Ti4Pd20AgAu11In4 (space group P4/mmm, #123) was studied in r2SCAN meta-GGA (remark: the magnetic order is undecided), where its largest atomic moment equals 0.33 μB, its magnetisation equals 0.00 T, its size of the spin polarisation at Fermi level equals 0.00 % and its lead of parallel spins over the best other order equals -1 meV per magnetic atom.